{"compound": "WMoIn2As2", "space_group": "C2/m", "system": "(010) surface, 8.3 Å film", "method": "optB86b-vdW", "remark": "doubtful: it includes the strain energy of another functional's geometry", "surface formation energy [J m⁻²]": 1.1}